hydroxylated (001) surface of monoclinic HfO₂ with 7.6 bridging OH groups per nm², Cl atom (in CH3AlCl; bonded to Al, and to Hf of the surface; accepting an H bond from O) of the adsorbed product of the step O-H* + AlMe2Cl → O-AlMeCl* + CH4, coverage 0.95 per nm² by PBEsol ΔSCF on r2SCAN+rVV10 geometries (remark: not checked against measurements; the product may have lower forms) → core-level Cl 2p3/2 binding-energy shift (relative to Cl bonded to Al in gaseous AlMe2Cl) -1.71 eV